Relaxed structures from a DFT study of interstitial In near the interface of amorphous HfO2 on amorphous In3GaZn2O8

They can include metastable forms and reference structures, such as a clean host or a free molecule. Learned potentials proposed many of the starting structures, and made any amorphous part.

A periodic cell (Ga10Hf40In31O160Zn20, charge +1), relaxed in r2SCAN:
261
Lattice="11 0 0 0 11 0 0 0 26.6804" pbc="T T T"
O 6.042 8.242 0.15
O 4.395 5.654 0.381
In 1.735 9.22 0.378
O 5.213 10.966 0.473
O 3.474 8.188 0.73
Ga 0.837 4.092 0.786
In 9.561 1.842 0.918
O 10.536 5.413 0.965
Zn 5.128 1.831 1.152
O 0.37 7.793 1.225
O 7.048 5.19 1.428
Zn 6.91 7.227 1.534
O 8.84 7.325 1.617
O 7.445 9.736 1.553
In 9.588 9.367 1.827
O 0.585 2.612 1.925
O 0.677 10.212 1.938
O 1.946 5.03 2.038
In 4.915 9.425 1.954
In 1.844 0.951 2.094
In 3.658 6.442 2.143
O 3.596 2.102 2.444
In 8.91 5.25 2.369
O 9.271 0.428 2.464
O 6.481 2.224 2.531
Zn 5.947 4.073 2.506
Ga 0.735 6.436 2.471
Zn 7.261 0.364 2.568
O 9.157 3.185 2.736
O 5.376 7.535 2.821
O 3.138 10.338 2.88
Zn 3.049 3.735 3.342
O 2.13 7.319 3.327
O 4.606 4.956 3.502
O 5.737 10.61 3.599
O 10.511 5.889 3.726
In 1.531 9.223 3.724
Zn 4.212 0.765 3.855
O 10.243 9.072 3.906
Zn 7.812 2.485 3.994
In 0 3.367 3.984
O 0.725 1.237 4.232
O 7.865 5.589 4.236
In 9.952 0.117 4.511
In 5.737 6.541 4.706
In 9.225 7.353 4.694
O 1.855 3.883 4.821
O 7.982 0.653 4.885
O 7.266 8.045 4.918
In 6.615 9.881 5.38
O 3.488 1.306 5.492
O 9.743 3.584 5.611
O 7.015 3.078 5.667
O 3.813 6.883 5.699
O 1.843 9.294 5.766
Ga 8.049 4.635 5.86
In 1.531 1.179 6.231
In 2.579 5.241 6.237
O 6.288 5.471 6.386
O 4.729 9.68 6.384
O 10.652 0.057 6.497
Ga 3.333 8.443 6.541
O 9.876 7.958 6.559
Ga 4.235 0.391 6.928
In 7.603 1.42 6.925
Zn 5.461 3.563 6.885
Zn 0.304 9.181 6.971
O 7.48 10.355 7.207
O 5.551 1.553 7.413
O 8.818 5.326 7.404
O 0.961 5.531 7.449
O 3.783 4.2 7.512
In 10.537 3.969 7.654
O 2.697 0.306 7.902
O 0.821 2.265 7.906
Ga 9.101 7.066 7.926
O 9.035 2.322 8.063
Zn 6.331 6.05 8.189
O 2.806 8.08 8.268
In 10.269 0.579 8.541
O 7.492 7.558 8.731
O 6.303 4.067 8.799
O 0.457 9.775 8.839
Zn 1.418 6.721 8.95
In 6.995 9.681 9.095
Zn 2.103 1.935 9.336
O 10.362 7.025 9.274
Zn 5.401 1.307 9.43
In 2.595 9.792 9.509
In 4.285 4.448 9.563
O 4.956 10.375 9.576
O 7.265 1.187 9.719
O 9.017 10.029 9.712
In 7.976 3.33 9.755
O 9.988 4.238 9.774
O 5.244 6.419 9.828
O 3.96 2.426 9.876
O 2.612 5.646 10.195
Ga 10.457 8.801 10.224
O 10.388 1.218 10.488
O 2.277 0.45 10.732
O 1.294 8.033 10.655
Ga 9.739 5.905 10.752
In 6.962 7.071 11.01
O 1.618 2.956 11.144
In 3.715 7.195 11.073
O 7.95 5.252 11.154
O 6.644 9.116 11.181
In 8.514 0.545 11.262
O 9.104 7.65 11.328
O 3.514 9.155 11.541
In 10.569 3.045 11.566
Ga 5.121 10.117 11.558
Zn 0.707 0.382 11.796
O 8.46 2.685 11.773
In 3.523 1.917 11.911
O 10.723 9.704 12.017
O 4.045 4.085 12.052
In 1.998 4.782 12.054
O 10.831 5.253 12.129
O 5.404 0.895 12.219
O 5.344 6.808 12.546
In 1.298 8.392 12.706
Zn 8.022 4.212 12.89
O 10.762 1.499 13.111
O 2.498 6.585 13.125
In 9.084 8.78 13.097
O 8.085 10.727 13.096
Ga 4.958 5.123 13.23
O 2.599 1.009 13.566
O 5.176 9.851 13.644
O 6.401 4.204 13.837
O 10.697 7.534 13.838
O 1.164 3.893 13.862
Zn 5.812 8.048 14.054
Hf 6.298 0.453 14.187
O 7.678 7.757 14.155
Hf 10.956 5.607 14.305
Zn 3.362 10.386 14.327
O 9.204 4.575 14.386
O 2.23 8.842 14.508
Zn 9.685 0.714 14.614
Hf 1.12 2.028 14.62
O 4.269 5.337 14.954
O 5.212 2.014 15.071
Hf 3.029 7.022 15.22
O 0.368 10.914 15.305
O 7.978 0.599 15.402
O 10.416 2.431 15.674
O 1.481 5.783 15.749
Zn 8.257 6.836 15.689
O 4.783 7.992 15.731
Hf 5.771 4.044 15.793
O 2.464 2.4 16.11
O 5.726 10.765 16.115
O 9.997 6.055 16.176
O 3.011 10.734 16.34
O 7.447 2.97 16.413
Hf 9.266 3.916 16.379
O 6.82 5.623 16.488
Hf 1.248 9.773 16.638
Hf 4.259 1.276 16.734
O 2.15 7.876 16.914
O 7.608 8.095 17.138
Hf 5.692 9.007 17.243
Hf 7.71 1.063 17.299
O 4.578 3.516 17.348
O 0.123 4.218 17.525
Hf 0.648 6.492 17.547
O 10.664 8.366 17.557
O 9.386 10.814 17.689
Hf 1.984 3.377 17.78
O 5.824 1.359 18.192
O 9.186 2.272 18.205
O 8.691 4.861 18.153
Hf 7.074 6.075 18.468
Hf 8.846 8.977 18.485
O 7.065 10.166 18.51
O 1.056 10.709 18.513
O 3.281 1.928 18.585
O 5.357 7.45 18.569
O 2.268 5.102 18.681
O 4.488 9.942 18.664
O 0.835 2.262 19.109
Hf 10.265 0.806 19.241
Hf 5.152 2.98 19.379
Hf 10.077 3.927 19.366
O 6.173 4.659 19.449
O 10.817 5.993 19.498
O 1.925 7.56 19.491
O 8.298 7.325 19.611
Hf 3.88 8.246 19.775
Hf 2.34 0.805 19.968
In 0.414 8.87 20.05
Hf 5.946 10.904 20.134
O 8.931 10.472 20.245
O 6.774 2.074 20.386
Hf 1.764 5.788 20.611
O 4.389 1.066 20.671
O 9.627 2.284 20.684
O 8.747 4.731 20.701
O 3.862 6.445 20.693
O 2.482 9.877 20.675
O 0.571 4.065 21.009
O 0.439 0.457 21.064
O 5.064 9.188 21.106
O 4.344 3.653 21.167
Hf 9.503 6.529 21.212
Hf 7.595 3.363 21.695
O 2.25 1.832 21.822
O 0.383 6.784 21.945
Hf 0.226 2.399 21.992
O 6.854 10.528 22.014
Hf 8.788 9.855 22.134
O 8.344 7.912 22.241
Hf 4.595 5.487 22.3
O 6.624 5.101 22.403
O 2.469 5.54 22.534
Hf 1.823 10.254 22.582
Hf 4.162 2.18 22.655
O 10.701 9.552 22.916
O 6.262 2.284 23.055
O 8.966 2.746 23.128
O 9.089 5.582 23.074
O 2.324 8.499 23.14
Hf 5.428 9.401 23.14
O 5.248 7.319 23.181
O 3.854 10.937 23.161
O 4.224 4.005 23.66
Hf 7.359 6.628 23.779
Hf 1.491 6.801 23.752
O 8.818 0.046 23.89
O 0.442 3.15 23.861
O 1.004 0.431 24.019
O 7.028 8.684 24.381
Hf 7.594 1.655 24.478
Hf 9.729 4.3 24.542
O 3.296 1.933 24.646
O 6.099 0.13 24.715
Hf 10.435 10.218 24.863
O 0.089 5.885 24.996
O 3.011 6.233 24.988
O 4.237 9.209 24.97
O 5.912 5.792 25.065
Hf 4.106 0.177 25.375
Hf 1.207 1.941 25.369
O 8.065 3.448 25.37
O 0.574 8.511 25.377
O 8.521 6.19 25.473
Hf 3.905 4.242 25.62
Hf 4.611 7.3 25.678
O 10.591 3.179 26.226
O 9.183 9.135 26.192
Hf 7.15 9.896 26.181
O 10.837 0.628 26.252
O 2.192 3.515 26.347
Zn 6.812 4.563 26.308
O 7.985 0.876 26.396
O 5.337 3.078 26.392
Hf 10.108 7.093 26.372
O 2.437 0.291 26.603

A periodic cell (Ga10Hf40In31O160Zn20, charge +1), relaxed in r2SCAN:
261
Lattice="11 0 0 0 11 0 0 0 26.6804" pbc="T T T"
O 5.287 3.285 0.087
O 4.279 5.802 0.321
In 1.743 9.255 0.395
O 5.196 10.946 0.459
O 3.542 8.294 0.724
Ga 0.792 4.12 0.776
In 9.509 1.901 0.907
O 10.487 5.428 0.971
Zn 5.043 1.731 1.208
O 0.447 7.76 1.211
O 7.047 5.329 1.381
Zn 6.938 7.379 1.492
O 8.879 7.385 1.643
O 7.322 9.719 1.552
In 9.562 9.406 1.824
O 0.542 2.654 1.934
O 0.646 10.21 1.947
O 1.939 5.059 2.007
In 4.874 9.505 2.032
In 1.772 0.975 2.136
Zn 5.8 4.06 2.084
In 3.643 6.512 2.145
O 9.227 0.435 2.434
In 8.865 5.278 2.375
O 3.534 2.106 2.478
O 6.448 2.224 2.498
Ga 0.734 6.436 2.491
Zn 7.232 0.379 2.582
O 9.107 3.21 2.739
O 5.385 7.591 2.766
O 3.089 10.37 2.93
Zn 3.051 3.794 3.318
O 2.124 7.338 3.35
O 4.641 4.971 3.357
O 5.693 10.67 3.644
O 10.499 5.891 3.728
In 1.486 9.232 3.743
Zn 4.158 0.815 3.902
O 10.217 9.101 3.916
Zn 7.693 2.548 3.958
In 10.97 3.409 3.986
O 0.687 1.257 4.236
O 7.876 5.611 4.257
In 9.908 0.152 4.504
In 5.753 6.499 4.636
In 9.204 7.374 4.684
O 1.845 3.929 4.786
O 7.942 0.671 4.862
O 7.236 8.06 4.865
In 6.59 9.88 5.39
O 3.446 1.332 5.541
O 9.737 3.6 5.627
O 7.001 3.088 5.679
O 3.818 6.872 5.662
O 1.825 9.287 5.779
Ga 8.042 4.639 5.873
In 1.492 1.154 6.245
In 2.568 5.247 6.233
O 6.273 5.482 6.369
O 4.706 9.68 6.388
O 10.618 0.045 6.492
Ga 3.327 8.423 6.526
O 9.851 7.942 6.558
Ga 4.209 0.385 6.949
In 7.591 1.417 6.904
Zn 5.446 3.56 6.878
Zn 0.277 9.167 6.967
O 7.481 10.349 7.201
O 5.541 1.54 7.408
O 8.79 5.308 7.435
O 0.947 5.52 7.447
O 3.773 4.202 7.505
In 10.524 3.957 7.661
O 2.671 0.287 7.92
O 0.796 2.248 7.915
Ga 9.079 7.052 7.927
O 9.016 2.305 8.061
Zn 6.304 6.047 8.175
O 2.799 8.056 8.253
In 10.239 0.56 8.544
O 7.47 7.55 8.726
O 6.287 4.055 8.789
O 0.435 9.757 8.834
Zn 1.406 6.707 8.943
In 6.98 9.669 9.086
Zn 2.083 1.905 9.34
O 10.342 7.007 9.274
Zn 5.394 1.291 9.425
In 2.577 9.765 9.508
In 4.276 4.428 9.556
O 4.949 10.358 9.568
O 7.254 1.165 9.721
In 7.955 3.309 9.748
O 8.998 10.009 9.711
O 9.969 4.213 9.775
O 5.232 6.402 9.828
O 3.947 2.404 9.867
O 2.602 5.625 10.184
Ga 10.436 8.783 10.216
O 10.369 1.187 10.495
O 1.286 8.016 10.636
O 2.261 0.421 10.737
Ga 9.712 5.881 10.742
In 6.942 7.054 11.013
O 1.601 2.925 11.132
In 3.701 7.173 11.073
O 7.926 5.229 11.156
O 6.646 9.104 11.18
In 8.492 0.518 11.268
O 9.083 7.623 11.327
O 3.511 9.135 11.526
In 10.551 3.015 11.562
Ga 5.118 10.094 11.554
Zn 0.691 0.356 11.804
O 8.438 2.658 11.768
In 3.523 1.888 11.9
O 4.044 4.058 12.045
In 1.994 4.747 12.03
O 10.702 9.675 12.011
O 10.82 5.227 12.109
O 5.405 0.866 12.222
O 5.323 6.795 12.553
In 1.264 8.348 12.686
Zn 7.983 4.173 12.887
O 10.744 1.485 13.118
O 2.485 6.549 13.102
In 9.061 8.746 13.099
O 8.091 10.703 13.116
Ga 4.928 5.112 13.235
O 2.598 0.986 13.55
O 5.172 9.821 13.644
O 1.17 3.866 13.837
O 10.669 7.489 13.824
O 6.382 4.224 13.862
Zn 5.765 8.019 14.088
Hf 6.309 0.418 14.196
O 7.638 7.741 14.157
Hf 10.923 5.546 14.254
Zn 3.354 10.352 14.281
O 9.205 4.479 14.366
O 2.227 8.81 14.452
Zn 9.677 0.702 14.618
Hf 1.129 2.006 14.615
O 4.234 5.321 14.956
O 5.241 1.984 15.062
Hf 2.977 7.003 15.201
O 0.362 10.912 15.286
O 7.979 0.626 15.422
O 10.47 2.44 15.715
O 1.42 5.766 15.717
Zn 8.163 6.831 15.708
Hf 5.738 4.016 15.803
O 4.727 7.961 15.777
O 2.464 2.308 16.11
O 9.918 6.019 16.12
O 5.744 10.713 16.122
O 3.029 10.645 16.294
O 7.448 2.985 16.416
Hf 9.267 3.871 16.385
O 6.775 5.604 16.522
Hf 1.242 9.778 16.626
Hf 4.261 1.199 16.706
O 2.006 7.854 16.856
O 7.564 8.092 17.17
Hf 7.705 1.076 17.329
O 4.466 3.496 17.303
Hf 5.654 8.983 17.284
Hf 0.446 6.531 17.431
O 10.544 8.365 17.49
O 0.292 4.277 17.612
O 9.367 10.808 17.713
Hf 2.061 3.274 17.821
O 8.751 4.858 18.14
O 5.8 1.418 18.171
O 9.225 2.265 18.184
O 3.271 1.695 18.487
Hf 7.089 6.031 18.49
Hf 8.815 8.973 18.526
O 7.06 10.198 18.547
O 1.078 10.618 18.514
O 5.385 7.402 18.647
O 4.478 9.904 18.692
O 0.871 2.162 19.089
Hf 10.309 0.733 19.259
O 2.889 4.321 19.324
Hf 4.954 3.029 19.384
Hf 10.07 3.864 19.39
O 6.236 4.545 19.419
O 2.106 7.333 19.409
O 10.917 5.948 19.459
O 8.364 7.255 19.577
Hf 3.964 8.197 19.894
Hf 2.376 0.713 19.981
In 0.53 8.678 20.014
Hf 5.965 0.018 20.128
O 9.053 10.312 20.298
O 6.727 2.03 20.356
O 9.726 2.157 20.647
Hf 1.904 5.61 20.597
O 4.352 1.133 20.659
O 8.725 4.659 20.729
O 2.535 9.777 20.703
O 0.496 4.051 20.992
O 3.936 6.512 20.996
O 0.548 0.384 21.108
Hf 9.543 6.458 21.192
O 5.143 9.261 21.156
O 4.801 3.685 21.385
Hf 7.192 3.526 21.638
O 2.288 1.985 21.745
Hf 0.274 2.361 21.94
O 0.435 6.704 21.914
O 6.892 10.692 21.993
O 8.366 7.885 22.123
Hf 8.729 9.843 22.234
O 6.593 5.366 22.421
O 2.411 5.283 22.523
Hf 1.747 10.131 22.595
Hf 4.139 2.193 22.692
Hf 4.565 5.633 22.706
O 10.674 9.523 22.958
O 6.212 2.272 23.1
O 8.741 2.953 23.054
O 9.129 5.69 23.105
O 2.284 8.385 23.136
Hf 5.48 9.567 23.142
O 3.84 10.982 23.148
O 5.335 7.523 23.378
Hf 1.466 6.664 23.676
O 0.323 3.038 23.844
O 4.284 3.938 23.788
Hf 7.43 6.79 23.769
O 8.943 0.216 23.864
O 1.117 0.338 24.103
O 7.331 8.955 24.16
Hf 7.624 1.719 24.409
Hf 9.679 4.279 24.48
O 6.077 0.175 24.717
O 3.288 1.95 24.714
O 3.209 6.185 24.688
Hf 10.448 10.247 24.901
O 5.881 5.783 24.972
O 0.115 5.861 25.011
O 4.195 9.257 24.952
Hf 4.057 0.184 25.388
Hf 1.195 1.948 25.385
O 8.07 3.449 25.433
O 0.569 8.533 25.416
O 8.512 6.247 25.486
Hf 3.912 4.262 25.703
Hf 4.619 7.372 25.651
O 10.575 3.205 26.216
Zn 6.952 4.784 26.229
O 9.201 9.194 26.247
Hf 7.175 9.974 26.151
O 10.84 0.662 26.283
O 2.145 3.573 26.317
O 7.99 0.899 26.377
Hf 10.146 7.106 26.388
O 6.251 8.158 26.525
O 2.434 0.329 26.671

A periodic cell (Ga10Hf40In31O160Zn20, charge +1), relaxed in r2SCAN:
261
Lattice="11 0 0 0 11 0 0 0 26.6804" pbc="T T T"
O 5.277 3.261 0.096
O 4.24 5.83 0.296
In 1.788 9.316 0.259
O 5.261 10.874 0.47
Ga 0.822 4.068 0.749
O 3.578 8.315 0.773
In 9.69 1.775 0.915
O 10.504 5.413 0.928
Zn 5.076 1.671 1.188
O 0.48 7.722 1.201
O 7.084 5.333 1.317
Zn 7.005 7.419 1.571
O 7.302 9.676 1.589
O 0.616 2.603 1.918
In 9.739 9.317 1.906
Zn 5.859 4.028 2.049
O 1.971 5.017 1.981
O 0.798 10.155 1.953
In 1.877 0.941 2.115
In 4.897 9.518 2.1
In 3.665 6.508 2.153
O 8.818 7.409 2.309
O 9.297 0.352 2.414
O 6.535 2.17 2.422
In 8.884 5.202 2.352
O 3.613 2.092 2.491
Ga 0.764 6.386 2.487
Zn 7.308 0.304 2.678
O 9.174 3.141 2.715
O 5.403 7.579 2.789
O 3.166 10.384 3.038
Zn 3.077 3.778 3.308
O 4.679 4.942 3.316
O 2.145 7.274 3.376
O 10.57 5.721 3.711
O 5.744 10.653 3.724
In 1.597 9.194 3.801
Zn 4.24 0.85 3.942
Zn 7.74 2.522 3.917
In 0.001 3.438 3.986
O 10.378 9.12 3.994
O 0.738 1.283 4.237
O 7.869 5.509 4.236
In 9.992 0.159 4.511
In 9.174 7.35 4.532
In 5.762 6.425 4.643
O 8.008 0.614 4.829
O 1.899 3.864 4.811
O 7.208 7.952 5.018
In 6.611 9.806 5.446
O 3.5 1.351 5.568
O 7.005 3.014 5.627
O 9.745 3.551 5.639
O 3.852 6.82 5.742
Ga 8.04 4.577 5.85
O 1.885 9.155 5.863
In 1.526 1.274 6.236
In 2.578 5.202 6.256
O 6.244 5.356 6.353
O 10.691 0.06 6.502
O 9.847 7.892 6.45
O 4.732 9.648 6.467
Ga 3.388 8.36 6.631
In 7.62 1.391 6.858
Zn 5.433 3.491 6.865
Zn 0.238 9.146 6.902
Ga 4.221 0.365 6.966
O 7.541 10.337 7.212
O 5.577 1.497 7.422
O 8.742 5.294 7.422
O 0.934 5.518 7.432
O 3.748 4.109 7.518
In 10.487 3.962 7.664
Ga 9.051 7.067 7.842
O 2.657 0.332 7.901
O 0.79 2.291 7.918
O 9.007 2.269 8.067
Zn 6.408 5.972 8.134
O 2.932 8.029 8.428
In 10.253 0.543 8.541
O 7.462 7.563 8.678
O 6.296 3.984 8.782
O 0.434 9.705 8.808
Zn 1.308 6.666 8.95
In 6.984 9.677 9.092
O 10.283 6.997 9.227
Zn 2.057 1.984 9.349
Zn 5.4 1.29 9.437
In 4.302 4.391 9.549
In 2.525 9.874 9.467
O 4.913 10.359 9.557
O 5.291 6.338 9.738
O 9.009 10.004 9.716
O 7.247 1.111 9.762
In 7.952 3.256 9.756
O 9.936 4.204 9.771
O 3.941 2.385 9.877
O 2.615 5.616 10.128
Ga 10.41 8.751 10.205
O 10.374 1.205 10.487
In 3.696 7.335 10.583
O 1.22 7.92 10.643
O 2.216 0.469 10.735
Ga 9.661 5.875 10.716
In 6.897 7.04 11.038
O 1.578 2.974 11.11
O 7.884 5.222 11.154
O 6.576 9.081 11.15
In 8.528 0.509 11.286
O 9.047 7.619 11.301
O 3.44 9.133 11.49
Ga 5.063 10.098 11.537
In 10.541 3.03 11.593
Zn 0.665 0.343 11.82
O 8.429 2.654 11.785
In 3.477 1.919 11.906
O 4.003 4.064 12.031
In 1.98 4.809 11.981
O 10.689 9.659 11.993
O 10.783 5.239 12.081
O 5.351 0.878 12.207
O 5.138 6.836 12.445
In 1.239 8.318 12.679
Zn 7.969 4.185 12.893
O 10.69 1.45 13.126
In 9.011 8.736 13.078
O 8.028 10.666 13.095
Ga 4.886 5.162 13.176
O 2.081 6.425 13.339
O 2.532 0.986 13.525
O 5.121 9.842 13.625
O 1.121 3.83 13.786
O 6.341 4.287 13.831
O 10.587 7.535 13.856
O 7.52 7.683 14.025
Zn 5.64 8.007 14.005
Hf 6.255 0.452 14.152
Hf 10.965 5.589 14.221
Zn 3.299 10.355 14.236
O 9.227 4.493 14.338
O 2.218 8.788 14.446
Zn 9.653 0.676 14.648
Hf 1.081 2.021 14.6
O 4.181 5.35 14.906
O 5.182 2.023 15.043
Hf 2.873 6.964 15.237
O 0.304 10.876 15.324
O 7.924 0.696 15.354
Zn 8.07 6.844 15.605
O 10.438 2.444 15.726
O 4.646 7.969 15.738
Hf 5.671 4.05 15.765
O 1.373 5.667 15.821
O 2.4 2.318 16.109
O 9.847 6.074 16.084
O 5.728 10.779 16.111
O 2.996 10.695 16.221
Hf 9.22 3.884 16.344
O 7.396 3.028 16.366
O 6.732 5.633 16.461
Hf 1.271 9.808 16.643
Hf 4.212 1.247 16.712
O 1.865 7.833 16.881
O 7.487 8.127 17.101
Hf 5.556 9.026 17.196
Hf 7.62 1.105 17.27
O 4.372 3.544 17.269
Hf 0.296 6.48 17.426
O 9.278 10.827 17.644
O 0.206 4.287 17.676
O 10.502 8.363 17.741
Hf 1.998 3.28 17.811
O 9.14 2.273 18.147
O 8.703 4.876 18.111
O 5.75 1.513 18.163
Hf 7.077 6.108 18.414
O 3.211 1.71 18.491
Hf 8.673 9.029 18.498
O 4.227 9.831 18.473
O 1.057 10.597 18.545
O 5.388 7.449 18.625
O 6.949 10.28 18.559
O 0.798 2.156 19.043
Hf 10.264 0.726 19.19
O 6.071 4.734 19.311
Hf 4.892 3.162 19.374
Hf 9.937 3.829 19.397
O 2.835 4.291 19.377
O 10.846 5.99 19.499
O 2.261 7.202 19.561
O 8.352 7.304 19.556
Hf 4.009 8.286 19.797
In 0.572 8.61 19.908
Hf 2.361 0.785 20.062
Hf 6.049 0.249 20.198
O 9.155 10.159 20.229
O 6.682 2.304 20.299
O 9.609 2.104 20.594
Hf 1.673 5.492 20.585
O 4.343 1.309 20.664
O 8.643 4.721 20.721
O 2.657 9.918 20.884
O 0.335 3.971 21.026
O 5.244 9.522 20.976
O 0.443 0.409 21.06
Hf 9.427 6.495 21.253
O 4.832 3.864 21.436
O 4.22 7.279 21.565
Hf 7.121 3.654 21.708
O 2.19 2.028 21.768
O 7.088 0.07 21.87
Hf 0.062 2.278 22.026
O 0.351 6.626 21.974
O 8.174 7.891 22.118
Hf 8.572 9.877 22.247
O 2.526 5.463 22.357
Hf 1.176 10.04 22.443
O 6.637 5.531 22.463
Hf 4.097 2.22 22.677
Hf 4.656 5.674 22.824
Hf 4.32 9.077 22.754
O 8.814 3.065 22.982
O 10.462 9.302 23.037
O 4.141 0.088 23.145
O 6.211 2.403 23.14
O 2.323 8.516 23.072
O 9.117 5.763 23.177
O 9.207 0.471 23.53
Hf 1.512 6.728 23.619
O 5.578 7.803 23.7
O 4.118 3.963 23.791
O 0.942 0.347 23.916
O 0.339 3.075 23.861
Hf 7.519 6.949 23.896
Hf 7.699 1.655 24.281
O 8.102 9.152 24.373
Hf 9.703 4.257 24.482
O 3.301 6.324 24.574
O 3.264 1.877 24.651
O 6.239 0.28 24.899
O 5.839 5.718 24.925
O 0.237 5.832 24.941
O 3.925 9.244 24.994
Hf 10.122 10.215 24.969
Hf 4.214 0.178 25.275
Hf 1.252 1.839 25.328
O 0.589 8.532 25.331
O 8.091 3.334 25.409
O 8.599 6.197 25.574
Hf 3.934 4.269 25.728
Hf 4.658 7.432 25.72
O 8.483 0.587 26.092
O 10.605 3.117 26.215
Zn 7.001 4.747 26.162
Hf 7.215 9.956 26.219
O 0.016 0.497 26.291
O 2.159 3.553 26.261
Hf 10.318 7.063 26.297
O 6.425 8.044 26.421
O 9.329 9.003 26.535
O 2.557 0.366 26.633
